According to GGA-PBEsol, Pb(Ti) (site 3 of 3) in Hf₂Zr₂Ti₃N₇ in No. 160 (11.1% Pb doping) has a density of states N(E) averaged over approximately E_F ± 0.4 eV of 0.349 states/eV per atom.